Task: estimate the r2SCAN ΔSCF on r2SCAN+rVV10 geometries result for a surface Ru atom (bonded to 6 Al and 4 Ru, and to Cl of the adsorbate; 0.1 Å above the adsorbate-free surface's top heavy atom; one of 2 alike) beside intact adsorbed SiCl4 on clean RuAl(110) slab (coverage 1.00 per nm²) (remark: its lab check passed, but had no case like this; at best metastable, as a reacted form is lower).
Answer: binding energy offset of the ruthenium 3d5/2 photoemission peak from the substrate's own peak -0.01 eV, Ru 3d5/2 core-level shift excluding final-state screening, relative to the same line of the substrate 0.10 eV and final-state contribution to the Ru 3d5/2 core-level shift relative to the substrate peak -0.11 eV